Computed values

[MACE-MPA-0+D3(BJ) (machine-learned potential)] cubic La4Pt4BiSb3 in P-43m: bulk elastic modulus = 97 GPa